At the r2SCAN+rVV10 level, the short-circuited MoN(0001)/Pca2_1-Hf0.5Zr0.5O2(111)/MoN(0001) heterostructure with each electrode terminated by its N plane (6 cation planes thick, ordered alloy, NiAs-type MoN strained to fit the film, abrupt single-domain model, polarization counted from cubic fluorite, at the interface that the polarization points away from) (remark: not checked against measurements; the electrode is strained by up to 5.4%; an electrode reconstructed) shows an areal density of contacts from the film's O to the electrode's N of 4.4 per nm², a shortest length of contacts from the film's O to the electrode's N of 1.33 Å, a mean length of contacts from the film's O to the electrode's N of 1.34 Å, an areal density of contacts from the film's Zr to the electrode's N of 4.4 per nm², a shortest length of contacts from the film's Zr to the electrode's N of 2.42 Å and a mean length of contacts from the film's Zr to the electrode's N of 2.50 Å.
At the r2SCAN+rVV10 level, the short-circuited WN(0001)/Pca2_1-ZrO2(111)/WN(0001) heterostructure with each electrode terminated by its N plane (6 cation planes thick, NiAs-type WN strained to fit the film, abrupt single-domain model, polarization counted from cubic fluorite, at the interface that the polarization points toward) (remark: not checked against measurements; an electrode reconstructed; the film reconstructed here) shows an areal density of contacts from the film's O to the electrode's N of 4.4 per nm², a shortest length of contacts from the film's O to the electrode's N of 1.36 Å, a mean length of contacts from the film's O to the electrode's N of 1.36 Å, an areal density of contacts from the film's Zr to the electrode's N of 10.9 per nm², a shortest length of contacts from the film's Zr to the electrode's N of 2.32 Å and a mean length of contacts from the film's Zr to the electrode's N of 2.45 Å.